We ran rev-vdW-DF2 on the reaction Ru(CH2CHCHCH2)(PhEt)* → Ru(CH2CHCHCH2)* + PhEt* on Ru(0001) precovered with 7.5 H per nm² (1.59 nm² cell, PhEt: ethylbenzene) (remark: this method missed its lab check on clean surfaces' barriers) and found that its apparent activation barrier, referenced to the gas-phase reactant is -3.18 eV and its transition-state energy relative to that on the clean surface, both referenced to the gas phase is 0.09 eV.
When the reaction Mo(PhEt)2* → Mo(PhEt)* + PhEt* on Mo(110) precovered with 4.6 NH per nm² (1.75 nm² cell, PhEt: ethylbenzene) is calculated with optB88-vdW//rev-vdW-DF2 (remark: the same calculation in rev-vdW-DF2 missed its lab check on clean surfaces' barriers; the path may rise further; any barrier to entering the layer is left out; only an estimate, as no saddle converged), the apparent activation barrier, referenced to the gas-phase reactant is -0.16 eV.
When the reaction Ir(CH2CHCH2)3* → Ir(CH2CHCH2)2(CH2CCH2)* + H* on Ir(111) precovered with 3.1 CH2CHCH2 per nm² (1.61 nm² cell) is calculated with optB88-vdW//rev-vdW-DF2 (remark: the same calculation in rev-vdW-DF2 missed its lab check on clean surfaces' barriers; any barrier to entering the layer is left out), the apparent activation barrier, referenced to the gas-phase reactant is -0.17 eV.
We ran rev-vdW-DF2 on the decomposition of surface-bound HCOOH to surface-bound HCOO and H on Rh(111) with 9.9 coadsorbed F atoms per nm² (supercell area of 1.01 nm²) (remark: this method missed its lab check on clean surfaces' barriers; the barrier may be too high, as the path starts above the reactants' lowest state; any barrier to entering the layer is left out) and found that its apparent activation barrier, referenced to the gas-phase reactant is 0.10 eV.